crystal & symmetry & method & remark & formation energy referenced to the Fd$\bar{3}$m phases of In$_{2}$Ge$_{2}$O$_{7}$ and Ga$_{2}$Ge$_{2}$O$_{7}$ [meV atom⁻¹] \\
\hline
InGa$_{3}$Ge$_{4}$O$_{14}$ & R$\bar{3}$m & MACE-MPA-0 (machine-learned potential) & doubtful: the cell and its end members may not have kept one structure & -1.422 \\